r2SCAN gives PdPtGe2 in Pmc21 an absorption cross section per unit volume of a small sphere in water from 400 to 700 nm of 13 μm²/μm³ and an absorption cross section per unit volume of a small sphere in water from 700 to 1350 nm of 5.6 μm²/μm³.
r²SCAN+U gives Ce2PuO4Te in P4/mmm a cell volume per atom of 18.3 Å3/atom.
r²SCAN+U predicts that FrCuVF6 in Imma has an E_f of -2.77 eV/atom.
r2SCAN gives Ti6Sb2N in P-3m1 a mean Ti Bader volume of 12.5 Å^3, a mean Sb Bader volume of 28.8 Å^3 and a mean N Bader volume of 11.2 Å^3.